According to WC, PdNi2Al3 in P4/mmm has an electronic density of states near the Fermi level (within about 0.2 eV) of 0.388 states/eV per atom.

At the HSE06+D3 level, orthorhombic Cl4SSc4Se3 in Fmm2, orthorhombic shows an average volume per atom of 24.9 A^3/atom.

At the r2SCAN level, cubic F6He2MgTi in Fm-3m, cubic (remark: doubtful) shows a hole effective mass (harmonic mean over directions) of 3.103 m0.

At the vdW-DF-cx level, monoclinic Cl5CrK2O in Cm, monoclinic (remark: doubtful: it includes the strain energy of another functional's geometry) shows a heat of formation of -1.71 eV per atom.

At the PBEsol level, trigonal BaClPSr in P3m1, trigonal shows a C11 of 47.29 GPa, a C12 of 16.73 GPa, a C13 of 19.66 GPa, a C33 of 58.18 GPa and a C44 of -1.75 GPa.

At the PBEsol level, rhombohedral ordered CdIn0.5Ga1.5O4 in R-3m, rhombohedral (using the Zn2InGa3O8 cell parameters) shows a computed bandgap energy of 1.83 eV.

At the TM level, cubic Ni3AgN (nickel silver nitride) in Pm-3m, cubic ((001) biaxial strain, ε = +3%) shows an average volume per atom of 11.2 A^3/atom.

At the PET-OMat-S (machine-learned potential) level, orthorhombic V-Co-Ni compound V2Co3Ni in Cmmm, orthorhombic (P = 2.5 GPa) shows a lowest optical phonon frequency at Γ (imaginary shown as negative) of 136.7 cm⁻¹.

According to PBEsol, wurtzite SeZn ((10-10) biaxial strain, ε = -3%) has an E(ε) − E(0) of 15.51 meV/atom and an average in-plane stress (σ_xx + σ_yy)/2 (tensile > 0) of -3.604 GPa.

Measurements on BP (F-43m) find a band gap of 2.0 eV (298 K). At the DD-PBE0 level, wurtzite BP shows a computed bandgap energy of 1.65 eV.

At the HSE06 level, monoclinic Ba4CoCuO6 (barium cobalt copper oxide) in C2/m, monoclinic shows a highest spin moment of any atom of 1.796 μB.

According to PBEsol, rhombohedral FLaSe in R-3m, rhombohedral (using the LaSF cell parameters) has an average high-frequency dielectric constant of 5.641, a zero-frequency electronic refractive index (directional average) of 2.375 and a n_e − n_o of 0.061.

According to PBEsol, tetragonal In2LiS2Sb in I-4m2, tetragonal (using the LiIn2AsS2 cell parameters) has an electronic density of states near the Fermi level (within about 0.2 eV) of 0.096 states/eV per atom.

According to rigid-ion Morse (force field), θ-Al2O3 in C2/m, monoclinic (+0.8% uniaxial strain parallel to [100]) has an E(ε) − E(0) of 0.259 meV/atom and an applied uniaxial stress (σ > 0 for tension) of 1.129 GPa.

At the r2SCAN+D3(BJ) level, trigonal AlAsGa2P2 in P3m1, trigonal shows a heat of formation of -0.53 eV per atom.

At the vdW-DF-C09 level, monoclinic ordered SrZn2Al0.5In0.5Si in C2, monoclinic shows an average volume per atom of 20.1 A^3/atom.

At the HSE06 level, tetragonal BeAg2SnTe4 (beryllium silver tin telluride) in I-42m, tetragonal (remark: without LO-TO splitting) shows a top zone-centre optical mode of 453 cm⁻¹.

According to PET-OMat-S (machine-learned potential), tetragonal VRuSi (vanadium ruthenium silicide) in I4mm, tetragonal has a B_0 of 210 GPa.

According to LC-ωPBE, trigonal Ge6SSeTe4 in P3m1, trigonal has a computed bandgap energy of 3.77 eV.

At the r2SCAN level, rhombohedral Ca-Co-Pt compound Ca2CoPt3 in R-3m, rhombohedral (remark: not the ground state) shows a mass per unit volume of 11.14 g/cm³, an average nearest-neighbour interatomic distance of 2.743 Å, a lattice parameter along the a axis of 5.489 Å, a c lattice constant of 12.41 Å and a ⟨d⟩ from the Co site to its 6 NNs of 2.605 Å.

According to r2SCAN, monoclinic Ni-Li-Cu compound Ni4LiCu in P2/m, monoclinic has a computed bandgap energy of 0.00 eV.

At the PET-OMAD-S (machine-learned potential) level, tetragonal ZrNi2Si2 (zirconium nickel silicide) in I4/mmm, tetragonal (remark: without LO-TO splitting) shows a top zone-centre optical mode of 492 cm⁻¹.

At the rVV10 level, Sn3Se4Te2 in P-3m1 (-1.6% uniaxial strain along [11-20]) (remark: without LO-TO splitting) shows a top zone-centre optical mode of 211 cm⁻¹.

According to r2SCAN, hexagonal Mg-Co-Al compound Mg2CoAl3 in P6_3/mmc, hexagonal has an average volume per atom of 16.0 A^3/atom.